With r2SCAN, we obtain for Ge-doped Rh Σ5 (210)[001] symmetric tilt grain boundary (fcc) (Rh substitutional site, 2.8 Å off the boundary plane, 1 solute/0.81 nm²) (remark: this method missed its lab check) an energy change on moving the solute from a substitutional site in bulk Rh to the segregation site of -0.13 eV. With r2SCAN, we obtain for Cr at the Rh/TiN coincidence phase boundary with (111) planes facing each other and Ti-terminated TiN (area per solute 1.00 nm², supercell with 16:13 surface cells, rotation angle 13.9°, in-plane strains in TiN of -0.4% and -0.4%) (remark: not checked against measurements; an idealized interface, with no sites tried inside the TiN) a segregation energy at the preferred site with respect to the substitutional position in bulk Rh (negative = exothermic) of 0.12 eV. Calculations on Ta at the Rh/β-Si3N4 coincidence phase boundary, (111) plane of Rh against (0001) plane of β-Si3N4 (area per solute 1.56 nm², supercell with 25:3 surface cells, rotation angle 30°, in-plane strains in Si3N4 of 2% and 2%) with PBEsol (remark: not checked against measurements; an idealized interface, with no sites tried inside the Si3N4) yield a segregation energy at the preferred site with respect to the substitutional position in bulk Rh (negative = exothermic) of -0.54 eV. Calculations on P at the coincidence-site-lattice interface Rh(111)/bcc Ta(110) (one solute atom per 0.75 nm², with Ta strained -0.4% and -2.4% to fit a 6:5 surface-cell match at 19.5° rotation) with PBEsol (remark: not checked against measurements; an idealized interface, with no sites tried inside the Ta) yield a segregation energy at the preferred site with respect to the substitutional position in bulk Rh (negative = exothermic) of -0.86 eV.